{"compound": "ZrNb3O8", "space_group": "C222", "method": "MACE-MPA-0 (machine-learned potential)", "lowest optical phonon at the zone centre (negative if imaginary) [cm⁻¹]": -73.74}
{"compound": "PbCd2SSe2", "space_group": "P-3m1", "method": "PET-OMAD-S (machine-learned potential)", "lowest optical phonon at the zone centre (negative if imaginary) [cm⁻¹]": 53.52}
{"compound": "Ag2In3", "space_group": "P-3m1", "method": "PBE+D3(BJ)", "lowest optical phonon at the zone centre (negative if imaginary) [cm⁻¹]": 49.96}
{"compound": "GaAl5P5N", "space_group": "Cm", "method": "GFN1-xTB (tight binding)", "lowest optical phonon at the zone centre (negative if imaginary) [cm⁻¹]": 81.60}